DFT results

1. barium bismuth oxide BaBi2O6 in #162, sulfur atom occupying an oxygen lattice site, 1 in 18: HSE (remark: doubtful: it includes the strain energy of another functional's geometry) substitutional energy 1.78 eV
2. As1 Ge2 La4 in #122, silicon atom occupying a germanium lattice site, 1 in 8: r²SCAN substitutional energy 0.46 eV
3. scandium platinum germanide Sc2Pt5Ge in #55, hafnium atom occupying a scandium lattice site, 1 in 8: r2SCAN+D3(BJ) substitutional energy 0.76 eV
4. C2 In1 P1 Ta4 in #187, hafnium atom occupying a tantalum lattice site (site 1 of 2), 1 in 16: MACE-MPA-0 (machine-learned potential) substitutional energy -0.73 eV
5. nickel zinc antimonide Ni9Zn2Sb in #123, lead atom occupying an antimony lattice site, 1 in 4: GGA-PBEsol substitutional energy 1.43 eV
6. As1 B5 P2 Sb2 in #160, tin atom occupying an antimony lattice site (site 2 of 2), 1 in 6: LAK (remark: doubtful: it includes the strain energy of another functional's geometry) substitutional energy 0.87 eV
7. niobium gold nitride Nb3AuN in #166, indium atom occupying a gold lattice site, 1 in 7: r²SCAN substitutional energy 0.47 eV
8. titanium molybdenum sulfide TiMo2S6 in #8, bismuth atom occupying a molybdenum lattice site (site 2 of 2), 1 in 6: rVV10 substitutional energy 4.05 eV
9. AuCu I, molybdenum atom occupying a gold lattice site, 1 in 16: MACE-MPA-0 (machine-learned potential) substitutional energy 1.76 eV
10. titanium tungsten niobium carbide Ti2WNb2C5 in #160, tin atom occupying a niobium lattice site (site 2 of 2), 1 in 8: GGA-PBEsol substitutional energy 5.81 eV
11. CuInTe2 in I-42d, Si substituting for Cu, 1 in 8: r²SCAN substitutional energy 2.98 eV
12. strontium copper oxide SrCu2O3 in #65, nitrogen atom occupying an oxygen lattice site (3-fold site), 1 in 18: GGA-PBEsol substitutional energy 3.46 eV
13. intermetallic Ba4SrInGa5 in #187, aluminum atom occupying a gallium lattice site (3-fold site), 1 in 20: GGA-PBEsol substitutional energy 0.43 eV
14. ZrTi3N4 in I4/mmm, B substituting for N (next to 4 Ti and 2 Zr), 1 in 16: MACE-MPA-0 (machine-learned potential) substitutional energy 1.96 eV
15. BC8 silicon, substitutional arsenic dopant, 1 in 64: DFT-LDA (remark: doubtful: it includes the strain energy of another functional's geometry) substitutional energy 0.32 eV
16. Hf1 S2 Se2 Ti1 in #156, tellurium atom occupying a sulfur lattice site (site 2 of 4), 1 in 12: r²SCAN (remark: doubtful: it includes the strain energy of another functional's geometry) substitutional energy 1.50 eV
17. B2 Rh5 Sc2 Si1 in #127, carbon atom occupying a boron lattice site, 1 in 8: N12 (remark: doubtful: it includes the strain energy of another functional's geometry) substitutional energy 2.31 eV
18. Na3PuO4 in Fmmm, W substituting for Pu, 1 in 4: r²SCAN (remark: doubtful: it includes the strain energy of another functional's geometry) substitutional energy 1.96 eV
19. Ti2Nb4Co7 in R3m, Ta substituting for Ti (15-fold site), 1 in 8: GGA-PBEsol substitutional energy 0.11 eV
20. barium bismuth oxide Ba3BiO in #166, silicon atom occupying a bismuth lattice site, 1 in 7: r2SCAN+D4 substitutional energy 1.57 eV
21. S4 Se4 Sn3 W1 in #160, phosphorus atom occupying a sulfur lattice site (next to 3 Sn), 1 in 8: TM (remark: doubtful: it includes the strain energy of another functional's geometry) substitutional energy 1.52 eV
22. Ga2 S1 Se2 in #44, arsenic atom occupying a selenium lattice site, 1 in 18: GGA-PBEsol substitutional energy 1.60 eV
23. In3 Sb1 Te6 in #11, selenium atom occupying a tellurium lattice site (site 1 of 6), 1 in 24: r2SCAN+D3(BJ) substitutional energy -0.41 eV
24. HfRh6Sn in P4/mmm, Pb substituting for Sn, 1 in 4: GGA-PBEsol substitutional energy 1.29 eV
25. zeta′-Au5Sn, iron atom occupying a tin lattice site, 1 in 4: r²SCAN (remark: doubtful) substitutional energy 0.63 eV
26. Ag1 C1 N1 S1 in #58, germanium atom occupying a nitrogen lattice site, 1 in 8: r²SCAN substitutional energy 3.12 eV
27. Heusler FeCo2Ge, bismuth atom occupying a cobalt lattice site, 1 in 16: r²SCAN substitutional energy 6.25 eV
28. Ag2HgGeTe4 in I-4, Co substituting for Ag (site 1 of 2), 1 in 8: r²SCAN (remark: doubtful: the run may have ended in a false, metastable or unconverged electronic or spin state) substitutional energy 0.62 eV
29. stannite Cu2HgSnSe4, hafnium atom occupying a copper lattice site, 1 in 8: r²SCAN substitutional energy -0.30 eV
30. monoclinic arsenic triselenide, silicon atom occupying an arsenic lattice site (site 2 of 2), 1 in 16: MACE-MPA-0+D3(BJ) (machine-learned potential) substitutional energy -0.11 eV
31. C1 Ge2 Si1 in #6, gallium atom occupying a silicon lattice site (next to 3 C), 1 in 6: MACE-MPA-0 (machine-learned potential) substitutional energy 0.37 eV
32. intermetallic Yb7Au3 in #186, calcium atom occupying an ytterbium lattice site (site 1 of 3), 1 in 28: MACE-MPA-0 (machine-learned potential) substitutional energy 0.07 eV